Simulation summary

According to PET-OMat-S (machine-learned potential), tetragonal CeYAg4In2 (P4/mmm) has an energy of mixing from CeAg2In and YAg2In in the Fm-3m structure of 1.943 meV/atom.